Calculated properties

Formula  Space group  Case  Method  Density of states within about 0.2 eV of the Fermi level [states/eV per atom]
hexagonal Bi2MgZr6  P-62m  (10-10) slab, 6.7 Å thin film  LDA  1.405